First-principles data

O6 Sr2 Ti1 Zr1 (P4/mmm, no. 123), P4/mmm chemical order, 33% hetero-pairs by TPSS (remark: doubtful: it includes the strain energy of another functional's geometry) → energy relative to the ordered Fm-3m structure 20.48 meV per atom
Bi1 Cs2 I6 Na1 (P4/mmm, no. 123), P4/mmm chemical order, 33% hetero-pairs by PBE+D3 → energy relative to the ordered Fm-3m structure 60.69 meV per atom